Calculated properties

compound; space group; functional; mass per unit volume [g cm⁻³]; decomposition energy (negative if stable) [meV atom⁻¹]
Ra2MoO4; Pnma; r2SCAN+U; 7.43; 125